DFT results

rock salt Ga0.75Sc0.25N with La on 2.08% of the cation sites, stress-free, one quasi-random Ga35Sc12LaN48 cell / r²SCAN (remark: the same calculation in r2SCAN+rVV10 missed its lab check) / energy relative to the wurtzite phase 539.5 meV per formula unit